Simulation summary

W2Be2C3 (R-3m) by r²SCAN -> formation energy -0.21 eV/atom
Co4NiIr5(101) slab (P2/c) by r²SCAN -> surface energy 2.34 J/m2
Sr2NiGa5Si (Cmcm) by r²SCAN -> formation energy -0.47 eV/atom
ordered Mg0.6Zn0.4O (C2/m) by r²SCAN -> density 4.98 g/cm³, energy above competing phases 37 meV/atom, cohesive energy 4.63 eV/atom
GeAs2S5 (P21/c) by r2SCAN+rVV10 -> density 3.24 g/cm³, energy above competing phases 18 meV/atom, cohesive energy 3.44 eV/atom
Sr2Ag2O3 (P-1) by r²SCAN -> formation energy -1.62 eV/atom
takedaite (calcium orthoborate) by GW (G₀W₀@r2SCAN) -> calculated band gap 7.93 eV
NiBe3 (Fm-3m) by r²SCAN -> density 4.26 g/cm³, cohesive energy 4.27 eV/atom, states at Fermi level 0.287 per eV per atom
Mn4Fe3 (I4/mmm) by r²SCAN -> density 7.11 g/cm³, energy above competing phases 36 meV/atom, cohesive energy 3.81 eV/atom, states at Fermi level 0.71 per eV per atom
Sr2RhO5 (P21/c) by r²SCAN -> density 5.55 g/cm³, energy above competing phases 3 meV/atom, cohesive energy 4.85 eV/atom
HfV2O5 (P21/c) by r2SCAN+U -> density 6.99 g/cm³, energy above competing phases 28 meV/atom
AgFeF5 (C2/c) by r2SCAN+U (remark: not an altermagnet) -> spin polarisation of a current along its best direction 0.00 %, largest altermagnetic splitting 0.00 eV, mean altermagnetic splitting 0.000 eV
Mn4WN5(231) slab (I-4) by r²SCAN -> surface energy 1.58 J/m2
Mg3TiSe5 (C2/c) by r2SCAN+rVV10 -> volume 21.4 Å³/atom
Zr(CN2)2 (Pnnm) by r2SCAN+rVV10 -> formation energy -0.56 eV/atom
Hf2MoO7 (P21) by r2SCAN+rVV10 -> calculated band gap 3.14 eV